DFT results

At the r2SCAN level, monoclinic sodium copper rhenium oxide NaCuRe2O8 [C2/m, No. 12] shows an electron density of states mass of 7.4 m_e, an effective density of conduction states at 300 K of 5.1e+20 per cm³, a distance to the next conduction band of 0.08 eV, a hole mass of 3.5 m_e, a hole density of states mass of 13 m_e and an effective density of valence states at 300 K of 1.2e+21 per cm³. According to r2SCAN+rVV10, Sn2Sb2Te5 [P-3m1] has a reflectance (450 nm) of 71 %, a reflectance (550 nm) of 67 %, a reflectance (633 nm) of 67 % and a reflectance (650 nm) of 67 %. According to r2SCAN, trigonal Ba2H3I [P-3m1, No. 164] has a r2SCAN gap without the coupling of 2.75 eV. According to r2SCAN+U, triclinic Tl2FeSbO6 [P1, No. 1] has an energy of formation of -1.21 eV/atom.